First-principles data

With hybrid DFT (HSE06), we obtain for W substituting for Hf (W$_{\mathrm{Hf}}$) in HfO$_2$ (Pca2$_1$, no. 29) (charge -2, spin 1, about C1 symmetry, nucleus: O with 3 Hf at 2.02 to 2.76 Å and 1 W at 2.09 Å, 2.09 Å from the atom with the most spin) (remark: this charge is never the stable one; the electron may be partly the host's own) a PAW-sphere p spin population of the atom of 0.013 electrons.

With optB88-vdW//rev-vdW-DF2, we obtain for the net process consuming one NiCl$_2$(g) and 1/4 Si$_2$H$_6$(g) and releasing 1/2 SiCl$_4$(g) and 3/4 H$_2$(g) per atom of solid Ni deposited (remark: this method missed its lab check, putting depositions too far uphill) a ZPE-uncorrected reaction energy (electronic energies only) of -2.93 eV, a Gibbs free energy change at 200 °C for gaseous reactants and products each at 1 bar of -2.64 eV, a Gibbs free energy change at 300 °C for gaseous reactants and products each at 1 bar of -2.58 eV and a Gibbs free energy change at 400 °C for gaseous reactants and products each at 1 bar of -2.52 eV.

Calculations on He$_{\mathrm{i}}$ diffusion in Nb (Im$\bar{3}$m, no. 229) (path: the lowest for long-range travel) with DFT (r2SCAN) (remark: an unconfirmed saddle; the same calculation in PBEsol missed its lab check) yield an isotropic part of the saddle-point elastic dipole tensor relative to the orientation-averaged ground state (positive for expansion) of 0.40 eV.

With HSE06-D3(BJ)//r2SCAN+rVV10, we obtain for the reaction Ga(NMe2)3* → Ga(NMe2)3(g) at the added Ga atom (originally bonded to 6 F) on GaF$_3$(01$\bar{1}$2) + 1 GaF$_3$ unit (cell area 2.01 nm²) (remark: not checked against measurements) an E$_{des}$ of the etch product of 3.70 eV.

Calculations on the etch step CHF3(g) → CHF2 (on 1 P) + F (on 1 Ga) (CHF3 breaking its C-F bond) on clean GaP(110) slab (cell area 1.25 nm²) with r2SCAN+rVV10 yield a q$_{Bader}$(Ga, reacting atom) at the TS of 1.10 e, a q$_{Bader}$(C, reacting atom) at the TS of 1.63 e and a q$_{Bader}$(F, reacting atom) at the TS of -0.69 e.

With rev-vdW-DF2, we obtain for an ordered monolayer of the carboxylic acid C7H6O2 (R-COOH → RCOO* + H*, R = phenyl, H* on a surface anion) on bare m-ZrO$_2$(001) surface (molecules packed at 3.73 per nm², 1 to a cell) (remark: not checked against measurements; the surface may rebuild to a lower form; includes a rearrangement of the surface) a SAM formation energy per molecule vs the unfunctionalized surface and gas-phase precursor (negative if exothermic) of -2.55 eV and an area-normalized reaction energy with respect to the uncoated substrate and the vapor (negative values favorable) of -9.5 eV/nm².

With DD-PBE0 on HSE06 geometries, we obtain for a defect pair of Ge substituting for Al and the Al vacancy (Ge$_{\mathrm{Al}}$–V$_{\mathrm{Al}}$) in wurtzite AlN (charge -1, spin 1/2, about Cs symmetry, nucleus: N with 3 Al at 1.87 Å, with the most spin) an isotropic ¹⁴N hfcc of 27.7 MHz, an axial part b of the ¹⁴N hyperfine interaction (A∥ = a$_{iso}$ + 2b) of 36.3 MHz, a ¹⁴N quadrupole coupling constant e²qQ/h of 5.22 MHz and a spin density integrated over the atom's Voronoi cell of 0.788 electrons.

Calculations on Pd substituting for Ga (Pd$_{\mathrm{Ga}}$) in beta-Ga$_2$O$_3$ (C2/m, no. 12) (q = +1 defects on Ga(oct) sites at 1E20/cm³, excl. free-carrier scattering, directional avg.) with r2SCAN + T-matrix and Boltzmann transport (remark: this method missed its lab check on dopants that give free carriers; the defect's scattering is probably a little low; probably a little high, from the phonon mesh) yield a relative reduction in κ$_{ph}$ (300 K) of 5.3 % and an additional thermal resistivity at 300 K of 3.0 m K/kW.